DFT results

Q: What does r2SCAN+rVV10 give for a free-standing α-PbO₂-type (Pbcn) GeO₂(110) slab with 4 cation layers (4.3 x 5.3 x 4.8 Å reference cell for hkl, uncovered surfaces) (remark: not checked against measurements)?
A: The surface stress component parallel to the 4.77 Å lattice vector (positive = tensile) is -2.68 N/m, the surface stress f_⊥ (perpendicular to the 4.77 Å cell edge, positive for tension) is -2.21 N/m and the shear surface stress along the 4.77 Å cell edge (absolute value) is 0.00 N/m.